DFT results

Cs4FeS2I2 (Immm) was studied in r²SCAN, where its net spin moment equals 0.00 μB/atom.
Within r²SCAN, Al<sub>3</sub>BN<sub>4</sub> (Pm) is found to have a net spin moment of 0.00 μB/atom.
RbVF<sub>6</sub> (Fm-3m) was studied in r²SCAN, where its net spin moment equals 0.00 μB/atom.
lead(II) arsenate (R-3m) was studied in GGA-PBE, where its net spin moment equals 0.00 μB/atom.